Q: What does DFT-r2SCAN give for neutral Si on the Ti site (Si_Ti) (site 3 of 3) in Ti3NbSi3Ge in Pm, monoclinic (32-atom cell)?
A: The electronic DOS in a window of about ±0.4 eV centered on the Fermi energy is 0.488 states/eV per atom.

Q: What does DFT-PBEsol give for a substitutional Pt impurity at the Rh site (Pt_Rh) in ThCr2Si2-type Rh2BaAs2 in I4/mmm, tetragonal (10% Pt)?
A: The electronic DOS in a window of about ±0.4 eV centered on the Fermi energy is 0.650 states/eV per atom.

Q: What does DFT-PBE give for Al2BiTiO6 in R3, rhombohedral?
A: The electronic DOS in a window of about ±0.4 eV centered on the Fermi energy is 0.355 states/eV per atom, the spin polarization ratio near the Fermi energy is 97.98 % and the highest spin magnetic moment among all atomic sites is 0.679 Bohr magnetons.

Q: What does r2SCAN+rVV10 give for N substituting for C (site 2 of 3) in TaTi4C5 in R-3m (20% N)?
A: The electronic DOS in a window of about ±0.4 eV centered on the Fermi energy is 0.267 states/eV per atom.

Task: estimate the PBE+U result for IrCuO3 in R-3c, rhombohedral.
Answer: electronic DOS in a window of about ±0.4 eV centered on the Fermi energy 0.697 states/eV per atom

Q: What does r2SCAN+rVV10 give for NiCr3Sb4 in P-3m1, trigonal?
A: The electronic DOS in a window of about ±0.4 eV centered on the Fermi energy is 0.424 states/eV per atom, the spin polarization ratio near the Fermi energy is 24.52 % and the highest spin magnetic moment among all atomic sites is 3.398 Bohr magnetons.

Q: What does revPBE give for CoMnB in Fmmm, orthorhombic?
A: The electronic DOS in a window of about ±0.4 eV centered on the Fermi energy is 0.892 states/eV per atom, the spin polarization ratio near the Fermi energy is 2.09 % and the highest spin magnetic moment among all atomic sites is 1.153 Bohr magnetons.

Q: What does DFT-r2SCAN give for CdZn2Sb2P4 in P-42m, tetragonal?
A: The electronic DOS in a window of about ±0.4 eV centered on the Fermi energy is 0.198 states/eV per atom, the Hill shear modulus is 8.06 GPa, the Young's modulus E in the Hill approximation is 23.12 GPa and the highest phonon frequency at q = 0 for the cell used in the calculation is 293.2 cm⁻¹.

Q: What does DFT-r2SCAN give for a neutral vacancy on the Nb sublattice (V_Nb) in AlNb2C MAX phase in P63/mmc, hexagonal (32-atom cell)?
A: The electronic DOS in a window of about ±0.4 eV centered on the Fermi energy is 0.367 states/eV per atom.

Q: What does DFT-PBEsol give for a substitutional Nb impurity at the Zr site (Nb_Zr) (site 2 of 2) in TiZrSi2 in Pmc21, orthorhombic (25% Nb)?
A: The electronic DOS in a window of about ±0.4 eV centered on the Fermi energy is 0.390 states/eV per atom.

Task: estimate the GFN1-xTB (tight binding) result for Si6GeC5 in C2, monoclinic (remark: doubtful: it relaxed to a cell whose proportions differ from the given one's by over 8%).
Answer: electronic DOS in a window of about ±0.4 eV centered on the Fermi energy 0.225 states/eV per atom and energy relative to the composition-weighted average of SiGe and SiC in their Imm2 forms 1.186 meV atom⁻¹

Task: estimate the DFT (LDA) result for a neutral Ta vacancy in Ta2Si in I4/mcm (24-atom cell).
Answer: electronic DOS in a window of about ±0.4 eV centered on the Fermi energy 0.579 states/eV per atom

Task: estimate the DFT (LDA) result for NbYSe4 in P2/m, monoclinic.
Answer: electronic DOS in a window of about ±0.4 eV centered on the Fermi energy 0.263 states/eV per atom

Task: estimate the DFT-r2SCAN result for a neutral Co vacancy (site 2 of 2) in Co3NiSi8 in I4/mmm (24-atom cell).
Answer: electronic DOS in a window of about ±0.4 eV centered on the Fermi energy 0.233 states/eV per atom

Task: estimate the DFT (LDA) result for neutral Mg on the Sc site (Mg_Sc) in Ga2Sc2Mg in P4/mbm, tetragonal (30-atom cell).
Answer: electronic DOS in a window of about ±0.4 eV centered on the Fermi energy 0.663 states/eV per atom

Q: What does WC give for rock-salt YSb in Fm-3m, cubic?
A: The electronic DOS in a window of about ±0.4 eV centered on the Fermi energy is 0.158 states/eV per atom.